Formula, Symmetry, Theory, Result
monoclinic MgPb4Se3Te2, Cm, DFT (PBE), mh* (harmonic average over directions) 0.204 m_e
CdZn3O4, Amm2, DFT-LDA, mh* (harmonic average over directions) 0.291 m_e
monoclinic MgO6PV, Cm, BLYP+U, mh* (harmonic average over directions) 4.615 m_e; maximum zone-centre vibrational frequency of the computational cell 1170 cm-1
tetragonal GaInTe5, I-4, DFT (PBEsol), mh* (harmonic average over directions) 0.287 m_e; Hill shear modulus 17.05 GPa; E_Hill 40.25 GPa; maximum zone-centre vibrational frequency of the computational cell 207.8 cm-1; mixing energy relative to Ga2Te5 and In2Te5 in the I4/m structure 4.806 meV per atom; Voigt-Reuss-Hill Poisson ratio ν_VRH 0.180